formula, space group, system, functional, remark, result
ZnCa3O4, "Pm, no. 6", -, mBEEF, doubtful, harmonic average of the effective mass of holes over crystal directions 1.760 m0
GeSi7, "P3m1, no. 156", -0.5% biaxial strain in the (10-10) plane, LDA, -, total energy per atom referenced to zero strain 0.695 meV atom⁻¹; average in-plane stress (tensile positive) -1.088 GPa